First-principles data

LaPt2Pb2 (P4/nmm)
functional: r2SCAN
volume per atom: 24.6 Å³/atom

Sr2MgCl6 (C2/m)
functional: HSE06
lowest photon energy hν with α ≥ 10 μm⁻¹: 7.025 eV
reflectance (589 nm): 7.555 %
refractive index at 589 nm: 1.758
absorption index k at 589 nm: 0.000
refractive index at 193 nm: 2.144
absorption index k at 193 nm: 0.044